First-principles data

Compound, Space group, Case, Theory, Remark, Result
Al2Au, "Fm-3m, no. 225", "H at a vacancy trap on the Al sublattice, H next to 1 Au and 1 Al", r2SCAN+rVV10 on rescaled r2SCAN geometries, not checked against measurements, "binding energy of interstitial H to the vacancy (positive if they attract, without zero-point energy) 0.74 eV; binding energy of interstitial H to the vacancy (positive if they attract, with zero-point energy from r2SCAN) 0.76 eV"
"3C-SiC:In (F-43m, [In] = 3.0×10²¹ cm⁻³, 6.25% of Si sites)", -, "periodic array of neutral dopants, at the undoped r2SCAN lattice, no spin-orbit coupling", TASK on r2SCAN geometries, not checked against measurements, Fermi level below the valence band edge (undoped host with as many holes in jellium) 0.273 eV
RuAl(110)/Pca2_1-HfO2(001)/RuAl(110) heterostructure under short-circuit boundary conditions, -, "8 cation planes thick, CsCl-type RuAl strained to fit the film, abrupt single-domain model, polarization counted from cubic fluorite, planes counted from the interface that the polarization points away from", r2SCAN+rVV10, not checked against measurements, out-of-plane polar cation-anion offset in cation plane 2 0.30 Å; out-of-plane polar cation-anion offset in cation plane 3 0.31 Å; out-of-plane polar cation-anion offset in cation plane 4 0.31 Å; out-of-plane polar cation-anion offset in cation plane 5 0.32 Å; out-of-plane polar cation-anion offset in cation plane 6 0.32 Å; out-of-plane polar cation-anion offset in cation plane 7 0.33 Å
one Nb atom on free-standing monolayer h-BN with a single N vacancy, -, -, rev-vdW-DF2 on r2SCAN+rVV10 geometries, the same calculation in r2SCAN+rVV10 missed its lab check, energy relative to the free atom (at the transition state for passing through) -1.56 eV; energy relative to an adatom on the pristine sheet (at the transition state for passing through) -0.53 eV
gas-phase reaction Ti(NEtMe)4 → TiH(NEtMe)3 + MeN=CHMe, -, -, PBE0-D3(BJ), not checked against measurements, activation enthalpy at 298 K (one step) 187.4 kJ/mol; activation entropy at 298 K and 1 bar (one step) -32 J/(mol K)
the gas-phase reaction Rh(Me-amd)(C2H4)2 + H2 → RhH(C2H4)2 + HMe-amd, -, "Me-amd: N,N'-dimethylacetamidinato", PBE0-D3(BJ), -, magnitude of the transition state's imaginary frequency 349 cm-1; H-H distance in the transition state (breaking bond) 0.862 Å; Rh-N distance in the transition state (breaking bond) 2.745 Å; N-H distance in the transition state (forming bond) 1.648 Å; Rh-H distance in the transition state (forming bond) 1.812 Å
gaseous NiF(OH), -, name: fluoro(hydroxo)nickel, binary-encounter-Bethe (BEB) theory on Hartree-Fock orbitals with an ωB97M-V threshold, not checked against measurements; Hartree-Fock's electronic state may differ from DFT's, "electron-impact ionization rate coefficient (Maxwellian electrons, kT = 2 eV) 4.9e-17 m³/s; electron-impact ionization rate coefficient (Maxwellian electrons, kT = 3 eV) 5.2e-16 m³/s; electron-impact ionization rate coefficient (Maxwellian electrons, kT = 5 eV) 4.3e-15 m³/s; electron-impact ionization rate coefficient (Maxwellian electrons, kT = 10 eV) 2.7e-14 m³/s"
GaN, P63mc, "ordered alloy with Sc on 1 of 4 Ga sites, wurtzite structure, neutral Ga3ScN4 cell of symmetry P3m1, Sc fills whole (0001) planes, in tension along [0001], other stresses relaxed", HSE06 on r2SCAN geometries, on a coarse k-mesh that may miss the band edges, "band gap (from the highest filled to the lowest empty level, so zero if the guest adds carriers, at r2SCAN's highest stress) 2.11 eV"
hydrogenated amorphous carbon (a-C:H) with 36% H (modelled as C96H54), -, "one Ne atom, at one cell's lowest site, centred 2.42 Å from the nearest atom of the undisturbed glass, closest contact Ne to H 2.48 Å, at rest", r2SCAN+rVV10, the glass is a bond-switching model, Bader charge of Ne -0.03 e; largest displacement of an atom of the glass 0.06 Å; strain energy of the glass 0.00 eV
gas-phase dissociation SiMe2(NH2) → SiMe(NH2) + CH3, -, -, ωB97M-V//ωB97X-D3(BJ), not checked against measurements, bond dissociation energy at 0 K 1.97 eV
bare Mo(110), -, "reaction HfCp(OMe)3 → Hf(OMe)3* + C5H5* (HfCp(OMe)3 = (cyclopentadienyl)trimethoxohafnium), 1.12 nm² cell", r2SCAN+rVV10, "this method missed its lab check on barriers; from a constrained structure, not a true saddle", activation barrier (from the adsorbed state) 1.07 eV; transition-state energy (relative to the separated reactants) -2.27 eV
diffusion of subsurface O toward the Si-terminated CoSi2(111) surface, -, "2.0 O atoms/nm², from its most stable site up to 2.58 Å deep to that on the surface", BEEF-vdW on rescaled rev-vdW-DF2 geometries, not checked against measurements; the thin clean slab is slightly more stable with its upper planes slid, overall barrier (without zero-point energy) 0.61 eV
amorphous Si3N4 surface with 4.3 NH2 nm⁻² and 4.3 NH nm⁻², -, "MoO2Cl2 adsorbed on a full inhibitor layer of 2,2,6,6-tetramethyl-3,5-heptanedione (enol) (bound by Hthd + NH2* → C11H19O2* + NH3; 1.7 per nm²), less one molecule per cell,, 1.16 nm² cell", transition-state theory on rev-vdW-DF2//r2SCAN+rVV10, not checked against measurements; one patch of a glass that a learned potential made; the reference layer relaxed to a lower form; the slab has a lower form; with estimated vibrations, Arrhenius activation energy of molecular desorption (400 °C) 0.94 eV; log10 of the rate constant of molecular desorption in s⁻¹ (250 °C) 8.3; log10 of the rate constant of molecular desorption in s⁻¹ (400 °C) 10.4; log10 of the rate constant of molecular desorption in s⁻¹ (550 °C) 11.6
gas-phase reaction Ca(dmp)2 → Ca(dmp) + dmp, -, dmp: 3-dimethylaminopropyl, r2SCAN-D4//PBE0-D3(BJ), not checked against measurements, bond dissociation enthalpy at 298 K 249.5 kJ/mol
interstitial O in amorphous In-Ga-Zn oxide (In:Ga:Zn = 1:2:1), -, "at a site where it rests at charge 0 as a peroxide ion, with O bonded to Ga at 1.97 Å, Zn at 2.06 Å, and O bonded to In at 2.15 Å, In at 2.16 Å, Fermi level at the conduction band minimum, against ½O2", HISS, "a learned potential made the glass; not checked against measurements, and a related check on crystals missed; a single hole may be bound too weakly; one site in one model", formation energy (charge -1) 0.15 eV
amorphous Ga-Zn oxide (Ga:Zn = 1:1), -, "Ga atom (neighbours O at 1.82, 1.86 and 1.88 Å; H at 1.57 Å; nearest metal Zn at 3.04 Å; 1.57 Å from the defect) at interstitial H (charge -1; as H on metal; nearest metals Ga at 1.6 Å, Ga at 2.2 Å, Ga at 3.0 Å, Zn at 3.1 Å and Zn at 3.3 Å)", LAK on r2SCAN geometries, such values missed their lab check; a learned potential made the glass; usually not the lowest form at this charge, quadrupole coupling C_Q of ⁷¹Ga 13.1 MHz; field-gradient asymmetry η 0.44
bare (001)-oriented monoclinic WO3 surface, -, "ordered monolayer of the phosphonic acid C6H7O3P (R-PO(OH)2 → RPO3H* + H*, R = phenyl, H* on a surface anion), 1.84 molecules per nm², 1 per cell", BEEF-vdW on rev-vdW-DF2 geometries, "this kind of calculation missed its lab check; such changes were mostly too negative; protons moved, so the layer isn't quite the equation's product", "change in work function on coating (the step in the vacuum level, with no band bending) -1.25 eV"
hexafluoroacetylacetone (enol) adsorbed on amorphous Al2O3 with 7.2 OH per nm², -, "coverage 0.90 per nm², intact", r2SCAN+rVV10, "one small patch, and a learned potential made the glass; the surface is metastable, as it has a lower form", net Bader charge on the adsorbate -0.14 e; vacuum level shift on adsorption 0.03 eV
intermediate in the aqueous cleavage of the Si-H bond of Si(SiH3)F2-H (a cluster model of silicon) by F⁻, -, "3 further explicit waters, etchant at 1 mol/L, associative path; at this point: adduct", ωB97M-V/SMD//B3LYP-D4, -, Si-H Wiberg bond order (bond to the leaving group) 0.79; intrinsic atomic orbital charge on the central Si 1.38 e; intrinsic atomic orbital charge on the leaving H -0.29 e; Si-O Wiberg bond order (new bond) 0.28
amorphous oxide with a metal composition of In:Ga:Zn = 2:1:3, -, "In atom (neighbours O at 2.04, 2.09, 2.10, 2.14 and 2.56 Å; nearest metal In at 3.30 Å; 5.32 Å from the defect) at an O vacancy (charge +1; the missing O was bonded to 2 In and 2 Zn; nearest metals In at 1.9 Å, Zn at 2.1 Å, In at 2.4 Å, Zn at 2.5 Å and Zn at 3.5 Å)", HSE06 on r2SCAN geometries, a learned potential made the glass; this form is never the stable one in HSE06, net s spin on the atom (in its PAW sphere) 0.002 electrons; net p spin on the atom (in its PAW sphere) 0.002 electrons; net d spin on the atom (in its PAW sphere) 0.002 electrons
CH3NCH2(ads) → CH3NCH(ads) + H(ads) on CoSi(100) with mixed Co/Si termination, -, -, RPBE//rev-vdW-DF2, -, activation barrier from the adsorbed reactant 0.56 eV; energy of the transition state relative to the gas-phase reactant -0.35 eV
InGaZnO4 in the amorphous phase, -, "O atom (bonded to 1 Ga and 2 Zn; 2.81 Å from the defect) at an O vacancy holding one H (charge +1; as H on metal; the missing O was bonded to 1 In, 1 Ga and 2 Zn; nearest metals Ga at 1.9 Å, Zn at 2.3 Å, Zn at 2.4 Å, In at 2.5 Å and Zn at 3.2 Å)", HSE06 on r2SCAN geometries, "such values missed their lab check; a learned potential made the glass; the sign means little, as η is near 1", quadrupole coupling C_Q of ¹⁷O -4.74 MHz
adsorbate-free W (110) facet, -, "C atom (bonded to O and 2 C, and to 2 W of the surface) of intact adsorbed acetylacetone (enol), coverage 0.88 per nm²", r2SCAN+rVV10, -, bond length C-O 1.46 Å; shortest bond length C-C 1.47 Å; longest bond length C-C 1.50 Å; shortest bond length C-W (to the surface) 2.38 Å; longest bond length C-W (to the surface) 2.53 Å; height above the adsorbate-free surface's top heavy atom 2.0 Å
solution-phase equilibrium C3H2O4²⁻ + [Fe(H2O)6]²⁺ ⇌ [Fe(C3H2O4)(H2O)4]⁰ + 2 H2O (solvent: water), -, "ligand, in any protonation state: malonate", PBE0-D3(BJ)/SMD//B3LYP-D4 with no outer waters, the same calculation in ωB97M-V/SMD missed its lab check; the method's mean absolute error on like measurements is 8.8 log units, log10 of the binding constant at 25 °C 13.0